* low-density non-crystalline InGaZnO4 (mass density 4.75 g/cm³), O atom (bonded to 1 In, 1 Ga and 2 Zn; to 1 In, 1 Ga and 1 Zn without the defect; 3.66 Å from the defect) at interstitial H (charge -1; as a hydroxyl; nearest metals Zn at 2.5 Å, Zn at 2.5 Å, Zn at 3.2 Å, Ga at 3.6 Å and In at 3.6 Å): r2SCAN (remark: not checked against measurements; a learned potential made the glass; metals trap two of the electrons, and in HSE06 such forms are almost never as stable as charge +1; without the cell's charged background, about 0.2 eV higher per unit of positive charge; with the core hole its sign may differ) O 1s binding energy shift without final-state effects, relative to the O average in the defect-free film -0.44 eV, defect-induced initial-state shift in the O 1s binding energy of the same atom -0.35 eV